When 1T-HfS2 (P-3m1) is calculated with a calculation of effective masses (r2SCAN on HSE06+D3's structure, without spin-orbit coupling), the energy separation between the VBM and the opposite-spin valence band edge is 0.00 eV.
When tetragonal Ag2 P2 Si1 (I-42d) is calculated with a calculation of effective masses (r2SCAN on HSE06's structure, without spin-orbit coupling), the energy separation between the VBM and the opposite-spin valence band edge is 0.00 eV.
We ran a calculation of effective masses (r2SCAN on HSE06's structure, without spin-orbit coupling) on rhombohedral B2 Ca1 O6 Sn1 (R-3) and found that its energy separation between the VBM and the opposite-spin valence band edge is 0.00 eV.
When IrSbS (Pca21) is calculated with a calculation of effective masses (r2SCAN on HSE06's structure, without spin-orbit coupling), the energy separation between the VBM and the opposite-spin valence band edge is 0.00 eV.
We ran a calculation of effective masses (r2SCAN on HSE06's structure, without spin-orbit coupling) on alpha-Al₄SiC₄ and found that its energy separation between the VBM and the opposite-spin valence band edge is 0.00 eV.